Formula	Symmetry	System	measured	Functional	Result
KIrTe2	R-3m	-	-	DFT-r2SCAN	calculated VBM–CBM gap 1.1 eV
SiPF7	Pmn21	-	-	r²SCAN+rVV10	average volume per atom 15 A^3/atom
beta-V2O5	-	-	V2O5 (Pmmn): density = 3.35 g/cm³ (298 K)	r²SCAN+U	crystallographic density Dx 3.71 g/cm^3; energy above the convex hull of competing phases 27 meV atom⁻¹
trigonal LiGaSi2SeS	No. 164	-	-	DFT-HSE06	calculated VBM–CBM gap 1.6 eV
tetragonal HgBe5Pd2Te8	No. 115	temperature: 300, mass of: Hg, mass: 9.0	-	Boltzmann equation in PET-MAD, on a structure that the potential relaxed and DFT didn't, with Hg's mass set to 9	average lattice thermal conductivity at 300 K from the Boltzmann transport equation (machine-learned potential, mass of one element changed) 6.79 W/m-K; largest eigenvalue of the κl tensor at 300 K (Peierls–Boltzmann equation, machine-learned force field, mass of one species rescaled) 9.39 W/m-K; smallest eigenvalue of κ_lat (MLIP, phonon BTE, T = 300 K, one element's mass altered) 1.59 W/m-K; MLIP-BTE phonon thermal conductivity anisotropy factor (highest/lowest direction) at 300 K with one element's atomic mass modified 5.89; average κL at 300 K without isotope scattering (MLIP, BTE, one element's mass altered) 7.52 W/m-K; mean relative phonon linewidth at 300 K (BTE, machine-learning potential, one element's mass changed) 1.33 %
rhombohedral ScRh(BO3)2	No. 148	-	-	r²SCAN, quasi-harmonic to first order	direction-averaged linear expansion coefficient αL(300 K) computed with the r2SCAN functional 4.5 ×10⁻⁶ K⁻¹; mean αL (r²SCAN, 300–1000 K) 5.9 ×10⁻⁶ K⁻¹; average Grüneisen parameter at 300 K (r2SCAN) 0.94; thermal pressure coefficient αK_T at 300 K calculated with r²SCAN 2.48 MPa/K
orthorhombic Hf3Co2Cu2Sb4	No. 35	-	-	DFT-r2SCAN	formation energy from the elements -0.4 eV/atom
tetragonal La4As3	No. 139	-	-	r²SCAN with the coupling to phonons	electronic heat capacity coefficient γel (r2SCAN functional) 9.17 mJ/(mol K²)
Sr2OCl2	Ibam	(010) surface	-	DFT-r2SCAN	γ_surf 0.3 J/m^2
monoclinic Hf2Ta2O9	No. 10	-	-	DFT-r2SCAN	calculated VBM–CBM gap 3.2 eV
tetragonal Nb5Ga2Si	No. 140	spin-orbit: if heavy	-	DFT-r2SCAN	electrical resistivity due to phonon scattering at 300 K in the direction of highest conductivity (r²SCAN plus any spin-orbit coupling correction) 38.76 μΩ-cm; resistivity anisotropy ρ_max/ρ_min (r2SCAN, with any spin-orbit correction) 1.28; Ziman resistivity ρe-ph at T = 77 K (r²SCAN plus SOC correction, if any) 5.76 μΩ-cm; temperature coefficient of the phonon-limited resistivity at 300 K (r2SCAN, with any spin-orbit correction) 0.370 % per K; electron Drude lifetime τD at T = 300 K from r2SCAN, with spin–orbit correction if any 11.0 fs; unscreened plasma frequency (r2SCAN, spin-orbit corrected where applicable) 3.27 eV
tetragonal Nb4MoGaAl2	No. 140	spin-orbit: if heavy	-	linear response in r²SCAN	λ 0.85